Computed values

At the r²SCAN level, an O atom (bonded to 3 In and 1 Zn; to 2 In and 1 Zn without the defect; 2.75 Å from the defect) at an O vacancy holding one H (charge +1; as H on metal; the missing O was bonded to 3 In and 1 Zn; nearest metals Zn at 1.6 Å, In at 2.1 Å, In at 2.6 Å, Zn at 3.0 Å and In at 3.0 Å) in amorphous In-Ga-Zn oxide (In:Ga:Zn = 5:1:3) (remark: such values missed their lab check; a learned potential made the glass) shows a C_Q(¹⁷O) of -2.24 MHz and an EFG asymmetry parameter η of 0.17.

At the HSE06 on r2SCAN geometries level, an O atom (bonded to 2 In and 2 Zn; 3.62 Å from the defect) at an O vacancy (charge 0; the missing O was bonded to 2 In, 1 Ga and 1 Zn; nearest metals In at 1.5 Å, In at 1.7 Å, Ga at 2.3 Å, Zn at 2.9 Å and Ga at 3.4 Å) in amorphous In-Ga-Zn oxide (In:Ga:Zn = 3:1:2) (remark: such values missed their lab check; a learned potential made the glass; includes a lasting rearrangement of the glass) shows a C_Q(¹⁷O) of 2.80 MHz.

According to HSE06 on r2SCAN geometries, an O atom (bonded to 3 In; 3.08 Å from the defect) at interstitial H (charge +1; as a hydroxyl; nearest metals In at 2.6 Å, Ga at 2.6 Å, In at 2.8 Å, In at 3.1 Å and In at 3.1 Å) in amorphous In-Ga-Zn oxide (In:Ga:Zn = 3:2:1) (remark: such values missed their lab check; a learned potential made the glass; includes a lasting rearrangement of the glass) has a C_Q(¹⁷O) of 2.34 MHz.

At the r2SCAN with semicore states level, an O atom (bonded to 1 In, 1 Ga and 1 Zn at 1.89 to 2.07 Å) in amorphous InGaZnO4 (defect-free, quenched sample 6) (remark: such values missed their lab check; a learned potential made the glass) shows a C_Q(¹⁷O) of 4.95 MHz.

According to r²SCAN, an O atom (bonded to 3 In and 1 Zn; 3.10 Å from the defect) at an O vacancy holding one H (charge +1; as H on metal; the missing O was bonded to 2 In, 1 Ga and 1 Zn; nearest metals In at 2.1 Å, Zn at 2.2 Å, In at 2.2 Å, Ga at 2.5 Å and Zn at 3.0 Å) in In-Ga-Zn oxide (amorphous, 2:1:1 metal atomic ratio) (remark: such values missed their lab check; a learned potential made the glass; the sign means little, as η is near 1) has a C_Q(¹⁷O) of 1.98 MHz and an EFG asymmetry parameter η of 0.93.

At the r²SCAN level, an O atom (neighbours Ga at 1.86 Å (which has 4 O), Zn at 1.99 Å (4 O), In at 2.17 Å (4 O), Zn at 2.21 Å (5 O); 3.74 Å from the defect) at an O vacancy (charge 0; the missing O was bonded to 2 In and 2 Zn; nearest metals Zn at 1.7 Å, In at 1.8 Å, In at 2.5 Å, Zn at 2.6 Å and Zn at 3.5 Å) in In-Ga-Zn oxide (amorphous, 1:1:2 metal atomic ratio) (remark: such values missed their lab check; a learned potential made the glass) shows a C_Q(¹⁷O) of 3.84 MHz and an EFG asymmetry parameter η of 0.59.

According to r2SCAN with semicore states, an O atom (bonded to 3 In and 1 Ga at 1.85 to 2.40 Å) in amorphous indium-gallium oxide (1:1 In:Ga) (quenched structure 4, no defects) (remark: such values missed their lab check; a learned potential made the glass) has a C_Q(¹⁷O) of 2.96 MHz.

At the HSE06 on r2SCAN geometries level, an O atom (bonded to 1 Ga and 3 Zn; 3.61 Å from the defect) at an O vacancy (charge +2; the missing O was bonded to 1 Ga and 2 Zn; nearest metals Ga at 1.8 Å, Zn at 2.1 Å, Zn at 2.2 Å, Ga at 3.2 Å and Zn at 3.5 Å) in amorphous gallium-zinc oxide (1:1 Ga:Zn) (remark: such values missed their lab check; a learned potential made the glass) shows a C_Q(¹⁷O) of 3.48 MHz.

According to r²SCAN, an O atom (bonded to 2 In and 1 Zn; 2.56 Å from the defect) at interstitial H (charge +1; as a hydroxyl; nearest metals Zn at 2.3 Å, In at 2.5 Å, Zn at 2.7 Å, Zn at 2.7 Å and Zn at 2.8 Å) in amorphous indium-zinc oxide (1:3 In:Zn) (remark: such values missed their lab check; a learned potential made the glass; includes a lasting rearrangement of the glass) has a C_Q(¹⁷O) of 3.90 MHz and an EFG asymmetry parameter η of 0.60.

At the HSE06 on r2SCAN geometries level, an O atom (bonded to 4 In at 2.13 to 2.28 Å) in amorphous indium-gallium oxide (2:1 In:Ga) (quenched structure 1, no defects) (remark: such values missed their lab check; a learned potential made the glass) shows a C_Q(¹⁷O) of -3.00 MHz.

According to HSE06 on r2SCAN geometries, an O atom (bonded to 3 In and 1 Ga; 2.94 Å from the defect) at an O vacancy (charge 0; the missing O was bonded to 2 In and 1 Ga; nearest metals Ga at 1.6 Å, In at 1.9 Å, In at 2.6 Å, In at 3.5 Å and In at 3.7 Å) in In-Ga-Zn oxide (amorphous, 3:1:1 metal atomic ratio) (remark: such values missed their lab check; a learned potential made the glass; it may ionize in a larger cell) has a C_Q(¹⁷O) of 4.08 MHz.

At the HSE06 on r2SCAN geometries level, an O atom (bonded to 2 In and 2 Ga; 3.07 Å from the defect) at interstitial H (charge +1; as a hydroxyl; nearest metals In at 2.5 Å, In at 2.6 Å, In at 2.8 Å, Ga at 3.1 Å and In at 3.1 Å) in amorphous In-Ga-Zn oxide (In:Ga:Zn = 4:1:1) (remark: such values missed their lab check; a learned potential made the glass) shows a C_Q(¹⁷O) of 3.89 MHz.

At the HSE06 on r2SCAN geometries level, an O atom (bonded to 3 Ga; 3.30 Å from the defect) at interstitial H (charge -1; as H on metal; nearest metals Ga at 1.5 Å, Ga at 2.9 Å, Ga at 2.9 Å, Ga at 3.0 Å and Ga at 3.0 Å) in Ga₂O₃ in the amorphous phase (remark: such values missed their lab check; a learned potential made the glass; usually not the lowest form at this charge; includes a lasting rearrangement of the glass) shows a C_Q(¹⁷O) of 5.23 MHz.

According to r²SCAN, an O atom (bonded to 2 Ga and 1 Zn; 3.17 Å from the defect) at an O vacancy (charge 0; the missing O was bonded to 2 Ga and 2 Zn; nearest metals Ga at 1.4 Å, Ga at 1.6 Å, Zn at 2.1 Å, Zn at 2.6 Å and Ga at 3.4 Å) in amorphous gallium-zinc oxide (2:1 Ga:Zn) (remark: such values missed their lab check; a learned potential made the glass) has a C_Q(¹⁷O) of 5.21 MHz and an EFG asymmetry parameter η of 0.24.

According to LAK on r2SCAN geometries, an O atom (bonded to 1 In and 2 Zn; 3.48 Å from the defect) at an O vacancy holding two H (charge 0; as two H on metals; the missing O was bonded to 2 In and 2 Ga; nearest metals Ga at 1.7 Å, Ga at 2.2 Å, In at 2.4 Å, In at 2.4 Å and Zn at 3.6 Å) in In-Ga-Zn oxide (amorphous, 4:2:3 metal atomic ratio) (remark: such values missed their lab check; a learned potential made the glass) has a C_Q(¹⁷O) of 4.54 MHz.

At the r²SCAN level, an O atom (bonded to 3 In and 1 Zn; 3.91 Å from the defect) at interstitial H (charge +1; as a hydroxyl; nearest metals In at 2.5 Å, Ga at 2.7 Å, In at 2.7 Å, In at 2.9 Å and Ga at 2.9 Å) in In-Ga-Zn oxide (amorphous, 2:1:2 metal atomic ratio) (remark: such values missed their lab check; a learned potential made the glass) shows a C_Q(¹⁷O) of 3.61 MHz and an EFG asymmetry parameter η of 0.57.

At the r²SCAN level, an O atom (of a hydroxyl; neighbours Zn at 1.93 Å (which has 4 O), Zn at 2.00 Å (4 O); H at 0.973 Å; 0.97 Å from the defect) at interstitial H (charge -1; as a hydroxyl; nearest metals Zn at 2.5 Å, Zn at 2.7 Å, Zn at 2.8 Å, Ga at 2.9 Å and Ga at 3.0 Å) in amorphous Ga-Zn oxide (Ga:Zn = 1:2) (remark: such values missed their lab check; a learned potential made the glass; it may ionize in a larger cell; metals trap two of the electrons, and in HSE06 such forms are almost never as stable as charge +1; the sign means little, as η is near 1) shows a C_Q(¹⁷O) of 6.61 MHz and an EFG asymmetry parameter η of 0.97.

According to HSE06 on r2SCAN geometries, an O atom (bonded to 1 Ga and 3 Zn; to 1 Ga and 4 Zn without the defect; 2.71 Å from the defect) at interstitial H (charge -1; as H on metal; nearest metals Zn at 1.6 Å, Zn at 1.7 Å, Ga at 2.3 Å, Zn at 2.9 Å and Zn at 3.0 Å) in In-Ga-Zn oxide (amorphous, 1:3:6 metal atomic ratio) (remark: such values missed their lab check; a learned potential made the glass; usually not the lowest form at this charge) has a C_Q(¹⁷O) of -3.54 MHz.

According to HSE06 on r2SCAN geometries, an O atom (neighbours Ga at 1.83 Å (which has 4 O), Ga at 1.85 Å (4 O), Zn at 1.94 Å (5 O); 2.35 Å from the defect) at interstitial H (charge -1; as H on metal; nearest metals Zn at 1.6 Å, In at 2.1 Å, Ga at 2.4 Å, Ga at 3.1 Å and Ga at 3.2 Å) in In-Ga-Zn oxide (amorphous, 1:3:2 metal atomic ratio) (remark: such values missed their lab check; a learned potential made the glass; usually not the lowest form at this charge; includes a lasting rearrangement of the glass) has a C_Q(¹⁷O) of 4.81 MHz and an EFG asymmetry parameter η of 0.87.

According to LAK on r2SCAN geometries, an O atom (bonded to 2 In and 1 Ga at 1.83 to 2.11 Å) in In-Ga-Zn oxide (amorphous, 1:2:1 metal atomic ratio) (quenched structure 1, no defects) (remark: such values missed their lab check; a learned potential made the glass) has a C_Q(¹⁷O) of 5.94 MHz.